First-principles data

## alpha-Al₂O₃, zinc at the aluminum position paired with an oxygen vacancy, charge +2, spin 1/2, about C1 symmetry, nucleus: O with 4 Al at 1.87 to 1.96 Å, 3.77 Å from the atom with the most spin
r2SCAN on HSE06 geometries results
remark: in a test radical the isotropic part was over 25% off the all-electron value
isotropic hyperfine parameter a for ¹⁷O: -5.10 MHz
axial component of the ¹⁷O hyperfine tensor, (A∥ − A_iso)/2: -4.75 MHz

## monoclinic ZrO₂, germanium at the zirconium position paired with niobium at the zirconium position, charge 0, spin 1/2, about C1 symmetry, nucleus: O with 3 Zr at 2.10 to 2.22 Å, 2.42 Å from the atom with the most spin
r2SCAN on HSE06 geometries results
remark: this charge is never the stable one; in a test radical the isotropic part was over 25% off the all-electron value
isotropic hyperfine parameter a for ¹⁷O: -41.9 MHz
axial component of the ¹⁷O hyperfine tensor, (A∥ − A_iso)/2: -9.08 MHz

## monoclinic HfO2 (P21/c), Sn on Hf's site next to Ta on Hf's site, charge 0, spin 1/2, about C1 symmetry, nucleus: O with 3 Hf at 2.10 to 2.21 Å and 1 Sn at 2.36 Å, 2.36 Å from the atom with the most spin
r2SCAN on HSE06 geometries results
remark: this charge is never the stable one; in a test radical the isotropic part was over 25% off the all-electron value
isotropic hyperfine parameter a for ¹⁷O: -63.2 MHz
axial component of the ¹⁷O hyperfine tensor, (A∥ − A_iso)/2: -6.78 MHz

## rutile GeO2 (P42/mnm), As on Ge's site next to N on O's site, charge +1, spin 1/2, about Cs symmetry, nucleus: O with 1 As at 1.86 Å and 2 Ge at 1.93 Å, 2.63 Å from the atom with the most spin, mean of 2 alike
r2SCAN on HSE06 geometries results
remark: in a test radical the isotropic part was over 25% off the all-electron value
isotropic hyperfine parameter a for ¹⁷O: -7.49 MHz
axial component of the ¹⁷O hyperfine tensor, (A∥ − A_iso)/2: -5.19 MHz

## MgO (Fm-3m), Ga on Mg's site next to Sc on Mg's site, charge -1, spin 1/2, about C2v symmetry, nucleus: O with 5 Mg at 2.07 to 2.12 Å and 1 Sc at 2.32 Å, 2.32 Å from the atom with the most spin, mean of 2 alike
PBEsol on HSE06 geometries results
remark: not a gapped ground state in this method
isotropic hyperfine parameter a for ¹⁷O: -4.28 MHz
axial component of the ¹⁷O hyperfine tensor, (A∥ − A_iso)/2: -0.59 MHz
electric quadrupole interaction constant eQV_zz/h of O-17: 0.33 MHz
∫(ρ↑ − ρ↓) dV over the atom's Voronoi cell: 0.008 electrons

## ordered Hf₀.₅Zr₀.₅O₂ (No. 7), aluminum at the hafnium position paired with nitrogen at the oxygen position, polar orthorhombic phase, Hf and Zr in alternate (001) planes, charge +1, spin 1/2, on the O site with 2 Hf and 1 Zr at a mean 2.11 Å, about C1 symmetry, nucleus: O with 2 Zr at 2.03 to 2.15 Å and 1 Hf at 2.09 Å, 2.61 Å from the atom with the most spin
PBEsol on HSE06 geometries results
isotropic hyperfine parameter a for ¹⁷O: -8.17 MHz
axial component of the ¹⁷O hyperfine tensor, (A∥ − A_iso)/2: -6.25 MHz
electric quadrupole interaction constant eQV_zz/h of O-17: 1.36 MHz
∫(ρ↑ − ρ↓) dV over the atom's Voronoi cell: 0.039 electrons

## HfSiO4 (I41/amd), Al on Si's site next to P on Si's site, charge -1, spin 1/2, about C1 symmetry, nucleus: O with 1 P at 1.69 Å and 2 Hf at 2.11 to 2.17 Å, 1.69 Å from the atom with the most spin
HSE06 results
remark: this charge is never the stable one
isotropic hyperfine parameter a for ¹⁷O: -152 MHz
axial component of the ¹⁷O hyperfine tensor, (A∥ − A_iso)/2: -27.4 MHz
electric quadrupole interaction constant eQV_zz/h of O-17: -4.14 MHz
EFG asymmetry parameter η: 0.55
∫(ρ↑ − ρ↓) dV over the atom's Voronoi cell: 0.172 electrons
atomic s spin population ρs (PAW sphere): 0.017 electrons

## β-Ga₂O₃, carbon at the oxygen position paired with tin at the gallium position, charge 0, spin 1/2, on the Ga site with 6 O at a mean 2.00 Å and the O site with 3 Ga at a mean 1.87 Å, about Cs symmetry, nucleus: O with 4 Ga at 1.89 to 2.09 Å, 2.98 Å from the atom with the most spin, mean of 2 alike
DD-PBE0 on HSE06 geometries results
remark: this charge is never the stable one
isotropic hyperfine parameter a for ¹⁷O: -4.33 MHz
axial component of the ¹⁷O hyperfine tensor, (A∥ − A_iso)/2: -1.39 MHz
electric quadrupole interaction constant eQV_zz/h of O-17: -1.63 MHz
∫(ρ↑ − ρ↓) dV over the atom's Voronoi cell: 0.007 electrons